First-principles data

PbGeSiO6 in P2 by MACE-MPA-0 (machine-learned potential) -> formation energy -1.72 eV/atom